First-principles data

compound & system & theory & remark & titanium 2p3/2 electron binding energy below the Fermi level after calibration against a single experimental peak [eV] \\
\hline
bare (001) surface of C54-TiSi$_{2}$ & surface Ti atom (bonded to 8 Si, and to C of the adsorbate; level with the adsorbate-free surface's top heavy atom) beside intact adsorbed C2H6, coverage 0.64 × 10¹⁴ cm⁻² & PBEsol ΔSCF on r2SCAN+rVV10 geometries & its lab check passed, but had no case like this; the thin slab distorts; the surface is metastable, as it has a lower form; its calibration, in a metal, may not carry over & 453.86 \\
pristine TiN(100) & surface Ti atom (bonded to 5 N, and to O and Mo of the adsorbate; 0.1 Å above the adsorbate-free surface's top heavy atom) beside the adsorbed product of the step MoO2Cl2 → MoO2Cl* + Cl*, coverage 0.86 × 10¹⁴ cm⁻² & PBEsol ΔSCF on r2SCAN+rVV10 geometries & its lab check passed, but had no case like this; its calibration, in a metal, may not carry over; the product may have lower forms & 454.80 \\